DFT results

With r2SCAN+rVV10, we obtain for tricarbonyl(2,3-dimethylbutadiene)ruthenium adsorbed on bare W(110) (coverage 0.88 per nm², intact) (remark: at best metastable, as a reacted form is lower in r2SCAN+rVV10) a shortest interfacial Ru-W bond, adsorbate Ru to substrate W of 2.73 Å, a shortest interfacial C-W bond, adsorbate C to substrate W of 2.16 Å, a shortest interfacial O-W bond, adsorbate O to substrate W of 2.13 Å, a largest-magnitude change in C-O bond length on adsorption (signed) of 0.220 Å, a largest-magnitude change in Ru-C bond length on adsorption (signed) of 0.109 Å and a largest Δr(C–C) upon adsorption of -0.015 Å.